Computed values

r2SCAN molecular dynamics predicts that a recoiling B atom in BN (#216) (184-atom cell, T = 0 K, struck atom bound to 4 N atoms, initial momentum tilted about 3° from [110] and 38° from the direction of a bonding partner, B atom 2.5 Å forward along the recoil axis at a lateral offset of 0.1 Å) has a maximum PKA displacement at a recoil energy of 74 eV of 3.80 Å, a maximum PKA displacement at a recoil energy of 81 eV of 3.78 Å and a maximum PKA displacement at a recoil energy of 88.7 eV of 3.79 Å.